Calculated properties

Task: estimate the r2SCAN result for Fe$_{2}$IrZn in P4/mmm, #123.
Answer: Fe quadrupolar asymmetry parameter η$_{Q}$ 0.11, V$_{zz}$ at the Ir nucleus -17.7 ×10²¹ V/m², Ir quadrupolar asymmetry parameter η$_{Q}$ 0.00, magnitude of e²qQ/h at the Ir site 349 MHz and highest NQR transition frequency for Ir 175 MHz

Task: estimate the r2SCAN + spin-orbit coupling result for Ti$_{2}$Co$_{4}$Al$_{3}$ in P$\bar{3}$m1, #164.
Answer: MAE density -0.17 MJ/m³ and MCA energy -0.030 meV per magnetic atom